When a neutral missing Si atom in ScNbSi (I4/mmm, tetragonal) (30-atom host supercell, chemical potentials taken from the elemental phases) is calculated with r2SCAN meta-GGA, the defect formation enthalpy ΔH$_f$ is 3.09 eV. We ran MS-PBEl on a neutral Ni antisite on the Ga site (12-fold site) in YNi$_4$Ga$_6$ (P$\bar{6}$m2, hexagonal) (33-atom host supercell, chemical potentials taken from the elemental phases) (remark: doubtful: it includes the strain energy of another functional's geometry) and found that its defect formation enthalpy ΔH$_f$ is 0.63 eV. We ran HSE06 hybrid DFT on a neutral missing Nb atom (next to 4 Cr and 4 Nb) in Nb$_3$Cr (Fm$\bar{3}$m, cubic) (Nb-rich limit, 32-atom supercell) (remark: doubtful: it includes the strain energy of another functional's geometry) and found that its defect formation enthalpy ΔH$_f$ is 2.96 eV. When a neutral native P interstitial in CsCaP (P4/nmm, tetragonal) (48-atom host supercell, chemical potentials taken from the elemental phases) is calculated with r2SCAN+D3(BJ) (remark: doubtful: it includes the strain energy of another functional's geometry), the defect formation enthalpy ΔH$_f$ is 0.54 eV. When a neutral Mo vacancy in Mo2Al (P-3m1) (27-atom cell, Al-rich) is calculated with PET-OMat-S (machine-learned potential), the defect formation enthalpy ΔH$_f$ is 1.86 eV. We ran r2SCAN+rVV10 on a neutral missing Ti atom (6-fold site) in Ti$_7$Co$_6$ (R$\bar{3}$m, rhombohedral) (Co-rich limit, 52-atom supercell) and found that its defect formation enthalpy ΔH$_f$ is 2.06 eV. When a neutral S vacancy (site 1 of 3) in PdNb2S6 (C2/m) (27-atom cell, from the pure elements) is calculated with rVV10, the defect formation enthalpy ΔH$_f$ is 2.35 eV. We ran r2SCAN+rVV10 on a neutral Mn antisite on the vanadium site in Ti$_3$VMn$_4$ (P4/mmm, tetragonal) (32-atom host supercell, chemical potentials taken from the elemental phases) and found that its defect formation enthalpy ΔH$_f$ is 0.96 eV. When a neutral Zr antisite on the Hf site (site 2 of 2) in Hf$_4$Zr$_3$N$_7$ (C2/m, monoclinic) (42-atom host supercell, chemical potentials taken from the elemental phases) is calculated with HSE06 hybrid DFT (remark: doubtful: it includes the strain energy of another functional's geometry), the defect formation enthalpy ΔH$_f$ is -0.15 eV. We ran r2SCAN+SOC on neutral B at an interstitial site in Pd$_2$Au (I4/mmm, tetragonal) (Pd-rich limit, 27-atom supercell) (remark: doubtful) and found that its defect formation enthalpy ΔH$_f$ is -0.83 eV. We ran r2SCAN meta-GGA on a neutral C-on-N antisite in Ti8C3N2 (C2/m) (26-atom cell, from the pure elements) and found that its defect formation enthalpy ΔH$_f$ is 1.92 eV. We ran TM on a neutral missing Zn atom in CrCo$_2$Zn$_2$ (I4/mmm, tetragonal) (25-atom host supercell, chemical potentials taken from the elemental phases) (remark: doubtful: it includes the strain energy of another functional's geometry) and found that its defect formation enthalpy ΔH$_f$ is 1.71 eV. We ran HSE06 hybrid DFT on neutral H at an interstitial site in Ti$_6$BP$_2$ (P$\bar{6}$2m, hexagonal) (27-atom host supercell, chemical potentials taken from the elemental phases) (remark: doubtful: it includes the strain energy of another functional's geometry) and found that its defect formation enthalpy ΔH$_f$ is -0.22 eV. We ran HSE06+D3(BJ) on a neutral missing Se atom (site 1 of 4) in TiMo$_3$S$_4$Se$_4$ (P3m1, trigonal) (36-atom host supercell, chemical potentials taken from the elemental phases) (remark: doubtful: it includes the strain energy of another functional's geometry) and found that its defect formation enthalpy ΔH$_f$ is 3.72 eV. When a neutral missing Mo atom (site 3 of 3) in TiMo$_7$ (R$\bar{3}$m, rhombohedral) (Ti-rich limit, 32-atom supercell) is calculated with DFT (PBEsol) (remark: doubtful), the defect formation enthalpy ΔH$_f$ is 3.81 eV. We ran OFR2 on a neutral missing Y atom (next to 1 Ga and 7 Zn) in Y$_4$Zn$_3$Ga (R$\bar{3}$m, rhombohedral) (32-atom host supercell, chemical potentials taken from the elemental phases) (remark: doubtful: it includes the strain energy of another functional's geometry) and found that its defect formation enthalpy ΔH$_f$ is 2.42 eV.